Calculated properties

Calculations on the scandium hafnium nitride ScHf3N5 [Cmcm, orthorhombic] with DFT-r2SCAN yield an average volume per atom of 12 Å³/atom.